Calculated properties

MoF3 [R-3c], (01-12) surface
functional: r²SCAN+U
surface energy σ: 0.78 J/m^2

V13Re2 [P-1], (212) surface
functional: DFT-r2SCAN
surface energy σ: 2.77 J/m^2

ordered Hg$_{0.5}$Cd$_{0.5}$BeS$_2$ (101) surface [I-42m, tetragonal]
functional: r²SCAN+rVV10
surface energy σ: 0.67 J/m^2

Ba$_{12}$Pd$_5$Cu (001) surface [C2/m, monoclinic]
functional: r²SCAN+rVV10
surface energy σ: 0.27 J/m^2

Mn$_2$CoAl$_2$B$_2$ (111) surface [Cmmm, orthorhombic]
functional: DFT-r2SCAN
surface energy σ: 2.12 J/m^2

Sc$_7$P$_3$ (11-22) surface [P6$_3$mc, hexagonal]
functional: DFT-r2SCAN
surface energy σ: 1.40 J/m^2

anti-PbCl2-type dicesium selenide (001) surface
functional: r²SCAN+rVV10
surface energy σ: 0.28 J/m^2

Ba$_2$CuO$_2$Cl (0001) surface [R-3m, rhombohedral]
functional: DFT-r2SCAN
surface energy σ: 0.48 J/m^2

corundum-type Mg$_4$Ta$_2$O$_9$ (10-12) surface
functional: DFT-r2SCAN
surface energy σ: 1.27 J/m^2

Cu2MgSnTe4 [I-4], (213) surface
functional: r²SCAN+rVV10
remark: may be polar
surface energy σ: 0.53 J/m^2

MgTaN$_2$ (100) surface [I4$_1$/amd, tetragonal]
functional: DFT-r2SCAN
surface energy σ: 1.47 J/m^2

Nb4Co4Si7 [I4/mmm], (110) surface, no spin
functional: DFT-r2SCAN
surface energy σ: 2.44 J/m^2

ScTi2N [Cmmm], (110) surface
functional: DFT-r2SCAN
surface energy σ: 1.99 J/m^2

BiIrTe [P213], (211) surface
functional: DFT-r2SCAN
remark: may be polar
surface energy σ: 1.12 J/m^2

ErNiRh$_2$B (111) surface [P4/mmm, tetragonal], without spin polarization
functional: DFT-r2SCAN
surface energy σ: 2.22 J/m^2

Zr$_4$TiSiSb$_2$ (210) surface [I4/mcm, tetragonal]
functional: DFT-r2SCAN
surface energy σ: 1.66 J/m^2

Lu$_2$UO$_6$ (21-1) surface [P2/c, monoclinic]
functional: DFT-r2SCAN
surface energy σ: 0.91 J/m^2

NaZn$_2$InTe$_4$ (001) surface [I-42m, tetragonal]
functional: DFT-r2SCAN
surface energy σ: 0.32 J/m^2

BaHo$_2$NiO$_5$ (110) surface [Immm, orthorhombic]
functional: r²SCAN+U
surface energy σ: 1.16 J/m^2

Pd$_3$Te$_2$ (100) surface [Cmcm, orthorhombic]
functional: DFT-r2SCAN
surface energy σ: 0.58 J/m^2

Cu$_2$ZnGeSeS$_3$ (100) surface [Cm, monoclinic]
functional: DFT-r2SCAN
remark: may be polar
surface energy σ: 0.55 J/m^2

Nb2Fe3Co [P63/mmc], (10-11) surface
functional: DFT-r2SCAN
surface energy σ: 2.76 J/m^2

Mn$_{17}$Fe$_{12}$ (100) surface [I-43m, cubic]
functional: DFT-r2SCAN
surface energy σ: 1.98 J/m^2

GdCuAl$_3$ (100) surface [I4mm, tetragonal]
functional: DFT-r2SCAN
surface energy σ: 1.46 J/m^2

ordered Mg$_{0.25}$Cd$_{0.25}$Zn$_{0.5}$O (230) surface [Pmn2$_1$, orthorhombic]
functional: DFT-r2SCAN
surface energy σ: 1.14 J/m^2

Sc$_4$ZrO (201) surface [C2/c, monoclinic]
functional: DFT-r2SCAN
surface energy σ: 1.44 J/m^2

Sr$_4$BiO$_7$ (001) surface [P2$_1$, monoclinic]
functional: DFT-r2SCAN
surface energy σ: 0.83 J/m^2

Hf$_5$Rh$_2$In$_4$ (010) surface [Pbam, orthorhombic]
functional: DFT-r2SCAN
surface energy σ: 1.73 J/m^2

Na2Ti3O7-type lithium trititanate (110) surface
functional: r²SCAN+rVV10
surface energy σ: 0.99 J/m^2

Sc7Sn3N2 [I4/mmm], (001) surface
functional: DFT-r2SCAN
surface energy σ: 0.67 J/m^2

YFe$_5$B$_2$ (121) surface [Immm, orthorhombic]
functional: DFT-r2SCAN
surface energy σ: 2.32 J/m^2

SrAl$_2$SiO$_3$N$_2$ (001) surface [P2$_1$2$_1$2$_1$, orthorhombic]
functional: DFT-r2SCAN
surface energy σ: 1.49 J/m^2